Crystal  System  Method  Remark  Harmonic vibrational frequency (intensity-weighted average) [cm⁻¹]
α-cristobalite SiO2(101) with 4.9 single silanols per nm²  band of the Si-O stretch of OH bonded to Si (mixed with the motion of the slab's own bonds; bend of OH bonded to Si; 5 modes per cell) at the reacting site before the step O-Ru(C5H5)* + HCOOH → O-Ru(O2CH)* + CpH (earlier: RuCp2 binds at O-H and loses Cp as CpH), 1.6 nm² cell  rev-vdW-DF2  such values missed their lab check in r2SCAN+rVV10  890